{"formula": "gas-phase dissociative ionization e⁻ + InBr3(NCMe) → InBr2(NCMe) + Br⁺ + 2 e⁻", "case": "NCMe: acetonitrile", "xc": "CCSD(T)//ωB97X-D3(BJ)", "remark": "not checked against measurements", "thermodynamic energy threshold E_thr at 0 K [eV]": 15.11}
{"formula": "the gas-phase ion-pair formation e⁻ + PdCl2(cod) → PdCl2⁻ + cod⁺ + e⁻", "case": "cod: 1,5-cyclooctadiene", "xc": "r²SCAN-D4//ωB97X-D3(BJ)", "remark": "not checked against measurements", "thermodynamic energy threshold E_thr at 0 K [eV]": 7.47}
{"formula": "gas-phase dissociative ionization e⁻ + In(OH)(Me-amd)2 → In(OH)(Me-amd) + Me-amd⁺ (rearranged) + 2 e⁻", "case": "Me-amd: N,N'-dimethylacetamidinato", "xc": "r²SCAN-D4//ωB97X-D3(BJ)", "remark": "not checked against measurements", "thermodynamic energy threshold E_thr at 0 K [eV]": 11.28}
{"formula": "gas-phase dissociative ionization e⁻ + Ni(OH)(dmamp) → Ni(OH) + dmamp⁺ (rearranged) + 2 e⁻", "case": "dmamp: 1-dimethylamino-2-methyl-2-propoxo", "xc": "r²SCAN-D4//ωB97X-D3(BJ)", "remark": "not checked against measurements", "thermodynamic energy threshold E_thr at 0 K [eV]": 9.48}
{"formula": "gas-phase dissociative electron attachment e⁻ + MoOCl(OiPr) → MoOCl + OiPr⁻", "xc": "CCSD(T)//ωB97X-D3(BJ)", "remark": "not checked against measurements; some of this molecule's thresholds have a large triples correction", "thermodynamic energy threshold E_thr at 0 K [eV]": 2.47}
{"formula": "the gas-phase dissociative electron attachment e⁻ + Zr(NHtBu)(OMe)3 → Zr(NHtBu)(OMe)2⁻ + OCH3", "xc": "r²SCAN-D4//ωB97X-D3(BJ)", "remark": "not checked against measurements", "thermodynamic energy threshold E_thr at 0 K [eV]": 4.46}
{"formula": "gas-phase dissociative electron attachment e⁻ + Sc(NMe2)2(OH) → Sc(NMe2)2 + OH⁻", "xc": "CCSD(T)//ωB97X-D3(BJ)", "remark": "not checked against measurements", "thermodynamic energy threshold E_thr at 0 K [eV]": 3.87}
{"formula": "the gas-phase ion-pair formation e⁻ + Pt(OH)(dmap) → Pt(OH)⁻ + dmap⁺ (rearranged) + e⁻", "case": "dmap: 1-dimethylamino-2-propoxo", "xc": "r²SCAN-D4//ωB97X-D3(BJ)", "remark": "not checked against measurements", "thermodynamic energy threshold E_thr at 0 K [eV]": 6.83}